Calculated properties

## wurtzite aluminium nitride, S at the N position neighboring Hf at the Al position, charge +1, spin 1/2, about Cs symmetry, nucleus: Al with 3 N at 1.85 to 1.86 Å and 1 S at 2.21 Å, 3.75 Å from the atom with the most spin, mean of 2 alike
DD-PBE0 on HSE06 geometries results
quadrupole coupling constant C<sub>Q</sub>(²⁷Al): 12.4 MHz
∫(ρ↑ − ρ↓) dV over the atom's Voronoi cell: 0.008 electrons